Simulation summary

We ran transition-state theory on rev-vdW-DF2//r2SCAN+rVV10 (no better than guessing on published processes) on the initial uptake of HfCl4 after the inhibitor aniline (100 Pa; a layer with a one-molecule gap in each cell wherever it stays) on bare Cu(100) versus amorphous SiO2 with 4.1 OH per nm² (precursor at 10 Pa) (remark: this method missed its lab check on sticking probabilities; first steps on ideal surfaces, not a film's selectivity; one patch of a glass that a learned potential made; the slab has a lower form; this approach missed its lab check on selectivity; uptake on Cu(100) may be too high) and found that its log10 of the uptake rate on Cu(100) over that on SiO2 (150 °C) is 0.1.